Simulation summary

| Compound | System | Theory | Remark | C 1s core-level binding energy (CLBE, from the surface's pre-adsorption vacuum level, aligned to one measured peak) [eV] |
|---|---|---|---|---|
| α-cristobalite SiO2(101) with 4.9 single silanols per nm² | C atom (in a molecule with no bond to the surface; bonded to 3 H and C; one of 4 alike) of intact adsorbed Si(OEt)4, coverage 0.61 per nm² | r2SCAN ΔSCF on r2SCAN+rVV10 geometries | its lab check passed, but had no case like this | 290.65 |